At the PBEsol level, the (001) surface of cubic NiP2 [Pa-3] (5.4 Å film) shows an EA of 4.80 eV.
At the PBEsol level, a neutral Sn-on-Mg antisite in a sheet of Mg2SnBr6 (27-atom cell) shows an EA of 3.66 eV.
According to PBE, the (110) c-boron phosphide surface (film 9.6 angstroms in thickness) has an EA of 4.85 eV.
At the revPBE level, the (001) ordered Hf0.5Zr0.5O2 surface [P21/m, No. 11] (film 14.3 angstroms in thickness) (remark: doubtful: the cells may differ in a second way, such as a distortion that only some of them made, so their differences needn't come from the stated change) shows an EA of 2.12 eV.
At the HSE06@PBE level, the (010) surface of Ga3AlP2As2 [Cm] (9.9 Å film) shows an EA of 4.05 eV.
At the HSE06 level, the (11-20) Ge5Si surface [P3m1, No. 156] (H-passivated thin film, t = 8.1 Å) shows an EA of 3.24 eV.
At the HSE06@PBE level, the (100) GaPSe4 surface [I-4, No. 82] (film 6.0 angstroms in thickness) shows an EA of 3.90 eV.
In experiments on BN (cubic, F-43m), the electron affinity is -0.3 eV. According to LDA, a 2D sheet of boron nitride [P-6m2, No. 187] (2 ML) (remark: doubtful) has an EA of 1.82 eV.
According to LAK, the (11-20) CaGaGeH surface [P3m1, No. 156] (film 6.2 angstroms in thickness) has an EA of 3.68 eV.
At the HSE06@PBE level, the (11-20) surface of Al2CTe [R3m] (11.0 Å film) shows an EA of 3.71 eV.
At the r2SCAN level, the (111) lithium arsenide surface [Pm-3m, No. 221] (film 6.8 angstroms in thickness) shows an EA of 3.79 eV.
According to LDA, the (10-10) NiAs-type magnesium telluride surface (film 18.3 angstroms in thickness) has an EA of 4.72 eV.
At the LDA level, a (101)-oriented film of titanium dioxide (with a thickness of about 10 Å) shows an EA of 4.88 eV.
At the PBEsol level, the (10-10) surface of Al5GaAs6 [P31m] (18.2 Å film) shows an EA of 3.99 eV.
At the PBE+D3(BJ) level, the (11-20) alpha-magnesium bismuthide surface (film 9.4 angstroms in thickness) shows an EA of 3.99 eV.
In experiments on CdTe (zinc blende, F-43m), the electron affinity is 4.28 eV (300 K). According to r2SCAN+D4, the (10-10) wurtzite cadmium telluride surface (film 16.2 angstroms in thickness) has an EA of 3.93 eV.